Simulation summary

alpha-quartz silicon dioxide, substitutional C impurity at the Si site, charge -1, spin 1/2, about C1 symmetry, nucleus: O with 2 Si at 1.60 to 1.61 Å, 3.78 Å from the atom with the most spin by DD-PBE0 on HSE06 geometries (remark: this charge is never the stable one) → isotropic part of the ¹⁷O hyperfine tensor -6.58 MHz, ¹⁷O axial hyperfine parameter b with A∥ = a + 2b -0.58 MHz, nuclear quadrupole coupling constant of ¹⁷O -5.93 MHz, spin-up minus spin-down electron count in the atom's Voronoi cell 0.003 electrons
m-hafnium dioxide, substitutional Fe impurity at the Hf site, charge -1, spin 5/2, about C1 symmetry, nucleus: O with 1 Fe at 1.97 Å and 2 Hf at 2.05 to 2.11 Å, 1.97 Å from the atom with the most spin by r2SCAN on HSE06 geometries (remark: in a test radical the isotropic part was over 25% off the all-electron value) → isotropic part of the ¹⁷O hyperfine tensor -15.5 MHz, ¹⁷O axial hyperfine parameter b with A∥ = a + 2b -2.48 MHz
alpha-aluminium oxide, substitutional La impurity at the Al site, charge +2, spin 1, about C1 symmetry, nucleus: O with 3 Al at 1.87 to 1.95 Å, 1 O at 2.10 Å and 1 La at 2.23 Å, 2.1 Å from the atom with the most spin by PBEsol on HSE06 geometries → isotropic part of the ¹⁷O hyperfine tensor -24.3 MHz, ¹⁷O axial hyperfine parameter b with A∥ = a + 2b -25.9 MHz, nuclear quadrupole coupling constant of ¹⁷O -3.89 MHz, spin-up minus spin-down electron count in the atom's Voronoi cell 0.316 electrons
hafnium zirconate (HfZrO4) (space group Pc), O-site vacancy, polar orthorhombic phase, Hf and Zr in alternate (001) planes, charge -1, spin 1/2, on the O site with 2 Hf and 2 Zr at a mean 2.19 Å, about C1 symmetry, nucleus: O with 2 Zr at 2.01 to 2.22 Å and 1 Hf at 2.08 Å, 2.22 Å from the atom with the most spin by PBEsol on HSE06 geometries → isotropic part of the ¹⁷O hyperfine tensor -7.52 MHz, ¹⁷O axial hyperfine parameter b with A∥ = a + 2b -2.80 MHz, nuclear quadrupole coupling constant of ¹⁷O 1.37 MHz, spin-up minus spin-down electron count in the atom's Voronoi cell 0.045 electrons